Calculated properties

crystal & symmetry & case & functional & remark & E_form [eV/atom] \\
\hline
Sn7C3 & Cm & - & r2SCAN & - & 0.60 \\
In4Al2P3As3 & P3m1 & - & SCAN & - & -0.42 \\
HfV3CN2 & Imm2 & - & mBEEF & doubtful: it includes the strain energy of another functional's geometry & -0.92 \\
Al4In2N5Sb & No. 156 & - & WC & doubtful: it includes the strain energy of another functional's geometry & -0.63 \\
Mo3Cr4Nb2 & No. 164 & - & RPA@r2SCAN & - & 0.02 \\
InNiCuMg & No. 216 & - & r2SCAN-L & - & -0.14 \\
Sc4Au3Cu & P4/mmm & - & LDA & - & -0.70 \\
PtLa2As2 & No. 194 & - & HSE06 & doubtful: it includes the strain energy of another functional's geometry & -1.67 \\
Be4CdSe5 & P3m1 & - & PBEsol & - & -0.67 \\
Re8V & No. 139 & - & vdW-DF2 & - & 0.10 \\
Nb2MgO5 & No. 63 & - & HSE06 & - & -2.66 \\
ZrHf3N2Te2 & No. 156 & - & PBEsol & - & -1.19 \\
IrCo3TaTi & No. 160 & - & mBEEF & doubtful: it includes the strain energy of another functional's geometry & -0.36 \\
Ni4Pt3Co & No. 44 & - & PET-OMat-S (machine-learned potential) & - & -0.09 \\
CuAgBaSb2 & No. 129 & - & AM05 & - & -0.52 \\
BaHfP2 & P4/nmm & - & PET-OMat-S (machine-learned potential) & - & -1.11 \\
HfRbBr3 & No. 194 & - & SevenNet-0 (machine-learned potential) & - & -1.38 \\
PtVS3Se & No. 156 & FM ordering & LDA & doubtful: it includes the strain energy of another functional's geometry & -0.65 \\
Cu3Li & Pm-3m & - & RPA@r2SCAN & doubtful: it includes the strain energy of another functional's geometry & -0.02 \\
MoW3Se8 & No. 187 & - & HSE06+D3(BJ) & doubtful: it includes the strain energy of another functional's geometry & -0.65 \\
CaCoRh4P2 & Immm & - & r2SCAN & - & -0.71 \\
Au2GdSi2 & No. 129 & - & BEEF-vdW & - & -0.44 \\
CuLi7 & No. 12 & - & HSE06 & doubtful: it includes the strain energy of another functional's geometry & 0.01 \\
Ag3Sr & No. 194 & - & r2SCAN & - & -0.20 \\
Ni3Ru2 & No. 71 & - & BEEF-vdW & doubtful: it includes the strain energy of another functional's geometry & 0.14 \\
SnHfPb2O6 & No. 123 & - & rSCAN & doubtful: it includes the strain energy of another functional's geometry & -2.26 \\
WTa2ZrC4 & No. 12 & - & SevenNet-l3i5 (machine-learned potential) & - & -0.50 \\
Hg3PbS4 & No. 215 & - & rSCAN & doubtful: it includes the strain energy of another functional's geometry & -0.29 \\
HgPbTe2 & No. 123 & - & BEEF-vdW & - & -0.01 \\
AgCaTe2 & No. 123 & - & RPA@r2SCAN & - & -0.80 \\
LaBi2 & Cmmm & - & r2SCAN & doubtful: it includes the strain energy of another functional's geometry & -0.82 \\
K2MnBr4 & I4/mmm & - & PBEsol & not the ground state & -1.41 \\